Simulation summary

When Pt$_{2}$Si$_{2}$Zn (space group C2/m) is calculated with revTPSS, the average DOS within approximately ±0.2 eV of the Fermi level is 0.282 states/eV per atom.